Computed values

monoclinic HfO2, N–N complex (N_O–N_O), on the O site with 4 Hf neighbours at a mean 2.20 Å and the O site with 4 Hf neighbours at a mean 2.20 Å, net spin 0 μB at charge 0 and 1 μB at charge -1, in a metastable form at charge 0 by DFT-HSE06 (remark: one charge is never the lowest (negative U); a lower electronic state was found; the carrier changes its orbital on the way; from an extrapolated curve; such barriers missed their lab check, and real ones can be far lower) -> classical capture barrier from the configuration-coordinate curves (electron capture at charge 0) 0.01 eV
hexagonal La2O3 (space group P-3m1), N on O's site, net spin 1 μB at charge +2 and 0 μB at charge +1 by DFT-r2SCAN (remark: one charge is never the lowest (negative U); the host also self-traps holes; from an extrapolated curve; such barriers missed their lab check, and real ones can be far lower) -> classical capture barrier from the configuration-coordinate curves (hole capture at charge +1) 0.00 eV
GaN, Mn–vacancy complex (Mn_Ga–V_N), net spin 4 μB at charge +1 and 5 μB at charge 0, in a metastable form at charge +1 by DFT-r2SCAN (remark: such barriers missed their lab check, and real ones can be far lower) -> classical capture barrier from the configuration-coordinate curves (electron capture at charge +1) 0.37 eV, Marcus capture barrier (electron capture at charge +1) 0.49 eV, Marcus capture barrier (hole capture at charge 0) 0.00 eV
zinc-blende SiC, C interstitial, net spin 1 μB at charge +1 and 2 μB at charge 0 by DFT-r2SCAN (remark: the spin is unsure; the carrier changes its orbital on the way; such barriers missed their lab check, and real ones can be far lower) -> classical capture barrier from the configuration-coordinate curves (electron capture at charge +1) 0.00 eV, Marcus capture barrier (electron capture at charge +1) 0.00 eV, Marcus capture barrier (hole capture at charge 0) 0.42 eV
bixbyite In2O3 (space group Ia-3), N on O's site next to a vacancy of In, on the In site with 6 O neighbours at a mean 2.19 Å, net spin 1 μB at charge +3 and 0 μB at charge +2 by DD-r²SCAN (remark: it has rearranged away from the named sites; one charge is never the lowest (negative U); the same atoms are lower as another defect; the host also self-traps holes; such barriers missed their lab check, and real ones can be far lower) -> classical capture barrier from the configuration-coordinate curves (hole capture at charge +2) 0.01 eV, Marcus capture barrier (hole capture at charge +2) 0.02 eV
beta-Ga2O3, Zr–vacancy complex (Zr_Ga–V_O), on the Ga site with 6 O neighbours at a mean 2.00 Å and the O site with 3 Ga neighbours at a mean 1.87 Å, net spin 1 μB at charge +2 and 0 μB at charge +1, in a metastable form at charge +2 by DFT-r2SCAN (remark: one charge is never the lowest (negative U); the pair isn't bound at some charges; such barriers missed their lab check, and real ones can be far lower) -> classical capture barrier from the configuration-coordinate curves (electron capture at charge +2) 0.20 eV
HfZrO4 (space group #7), Rh substituting for Hf, net spin 1 μB at charge -2 and 0 μB at charge -3, in a metastable form at charge -2 by HISS (remark: such barriers missed their lab check, and real ones can be far lower) -> classical capture barrier from the configuration-coordinate curves (electron capture at charge -2) 0.14 eV, Marcus capture barrier (electron capture at charge -2) 0.14 eV
GaAs, Pd substituting for Ga, net spin 2 μB at charge -1 and 1 μB at charge -2 by DFT-r2SCAN (remark: the spin is unsure; from an extrapolated curve; such barriers missed their lab check, and real ones can be far lower) -> classical capture barrier from the configuration-coordinate curves (hole capture at charge -2) 1.12 eV
Si, Se–Zn complex (Se_Si–Zn_Si), net spin 1 μB at charge +1 and 0 μB at charge 0 by HISS (remark: the carrier changes its orbital on the way; from an extrapolated curve; such barriers missed their lab check, and real ones can be far lower) -> classical capture barrier from the configuration-coordinate curves (electron capture at charge +1) 1.35 eV, classical capture barrier from the configuration-coordinate curves (hole capture at charge 0) 0.00 eV